Calculated properties

compound & space group & system & functional & result \\
\hline
rhombohedral Mg1 Ni1 O2 & R-3m, #166 & temperature: 300 & HSE06 & relative weight of the four-phonon channel in the scattering of phonons that carry heat, from HSE06-based Boltzmann transport at 300 K 6.1 %; thermal-conductivity-weighted median phonon mean free path at 300 K from HSE06 BTE calculations 44.4 nm \\
filled skutterudite CeFe4P12 & - & - & HSE06 & relative weight of the four-phonon channel in the scattering of phonons that carry heat, from HSE06-based Boltzmann transport at 300 K 3.3 % \\
monoclinic F6 Mn1 V2 & C2/m, #12 & temperature: 300 & HSE06 & relative weight of the four-phonon channel in the scattering of phonons that carry heat, from HSE06-based Boltzmann transport at 300 K 11.9 %; thermal-conductivity-weighted median phonon mean free path at 300 K from HSE06 BTE calculations 22.0 nm \\
monoclinic Co2 Mg1 O8 V2 & C2/m, #12 & temperature: 300 & HSE06 & relative weight of the four-phonon channel in the scattering of phonons that carry heat, from HSE06-based Boltzmann transport at 300 K 5.4 %; thermal-conductivity-weighted median phonon mean free path at 300 K from HSE06 BTE calculations 25.0 nm \\
cubic Ni2 O4 Si1 & Fd-3m, #227 & temperature: 300 & HSE06 & relative weight of the four-phonon channel in the scattering of phonons that carry heat, from HSE06-based Boltzmann transport at 300 K 3.0 %; thermal-conductivity-weighted median phonon mean free path at 300 K from HSE06 BTE calculations 115.9 nm \\
Lu2Cu3FeO6 & C2/m & temperature: 300, grain: 50 & HSE06 & relative weight of the four-phonon channel in the scattering of phonons that carry heat, from HSE06-based Boltzmann transport at 300 K 13.3 %; thermal-conductivity-weighted median phonon mean free path at 300 K from HSE06 BTE calculations 204.9 nm; HSE06 lattice thermal conductivity for 50 nm grains normalized to the bulk value at 300 K 32 % \\
orthorhombic Ba1 Ge1 Sr1 & Pnma, #62 & temperature: 300 & HSE06 & relative weight of the four-phonon channel in the scattering of phonons that carry heat, from HSE06-based Boltzmann transport at 300 K 12.7 %; thermal-conductivity-weighted median phonon mean free path at 300 K from HSE06 BTE calculations 7.8 nm \\
HfV(BO3)2 & R-3 & temperature: 300, grain: 50 & HSE06 & relative weight of the four-phonon channel in the scattering of phonons that carry heat, from HSE06-based Boltzmann transport at 300 K 3.2 %; thermal-conductivity-weighted median phonon mean free path at 300 K from HSE06 BTE calculations 72.5 nm; HSE06 lattice thermal conductivity for 50 nm grains normalized to the bulk value at 300 K 45 % \\
monoclinic F3 Mg1 O3 Sn1 V1 & P21, #4 & temperature: 300 & HSE06 & relative weight of the four-phonon channel in the scattering of phonons that carry heat, from HSE06-based Boltzmann transport at 300 K 4.4 %; thermal-conductivity-weighted median phonon mean free path at 300 K from HSE06 BTE calculations 21.2 nm \\
NiO & Fm-3m & temperature: 300 & HSE06 & relative weight of the four-phonon channel in the scattering of phonons that carry heat, from HSE06-based Boltzmann transport at 300 K 9.4 %; thermal-conductivity-weighted median phonon mean free path at 300 K from HSE06 BTE calculations 166.2 nm; κ_L enhancement of the isotopically pure crystal over natural abundance at 300 K in HSE06 3.6 % \\
orthorhombic Cu1 O4 Pd3 & Pmna, #53 & temperature: 300 & HSE06 & relative weight of the four-phonon channel in the scattering of phonons that carry heat, from HSE06-based Boltzmann transport at 300 K 6.3 %; thermal-conductivity-weighted median phonon mean free path at 300 K from HSE06 BTE calculations 205.3 nm; κ_L enhancement of the isotopically pure crystal over natural abundance at 300 K in HSE06 9.5 % \\
rhombohedral Mn1 Ni4 O5 & R-3m, #166 & temperature: 300, grain: 20 & HSE06 & relative weight of the four-phonon channel in the scattering of phonons that carry heat, from HSE06-based Boltzmann transport at 300 K 8.1 %; thermal-conductivity-weighted median phonon mean free path at 300 K from HSE06 BTE calculations 66.8 nm \\
CrWO4 & C2/m & temperature: 300 & HSE06 & relative weight of the four-phonon channel in the scattering of phonons that carry heat, from HSE06-based Boltzmann transport at 300 K 2.6 %; thermal-conductivity-weighted median phonon mean free path at 300 K from HSE06 BTE calculations 86.5 nm \\